Calculated properties

Task: estimate the r²SCAN+rVV10 result for cesium tin bromide (space group Im3̄, #204).
Answer: net spin moment 0.00 μB/atom

Task: estimate the PBE result for Co₆GePt (space group Pmm2, #25).
Answer: net spin moment 1.18 μB/atom

Task: estimate the PBE result for La₄N₂Se₃ (space group C2/c, #15).
Answer: net spin moment 0.00 μB/atom

Q: What does r2SCAN give for CaCoN (space group P2₁/c, #14) (remark: the magnetic order is undecided)?
A: The net spin moment is 0.00 μB/atom.